Computed values

Rb2LaReN4 (space group I-4, #82) by HSE12s => calculated Eg^dir 2.936 eV
TaMnCoAl (space group F-43m, #216), (110) in-plane biaxial strain of +0.8% by DFT-HSE06 => calculated Eg^dir 1.449 eV, energy relative to the unstrained structure 2.537 meV/atom, average of the two in-plane principal stresses (tension taken as positive) 3.936 GPa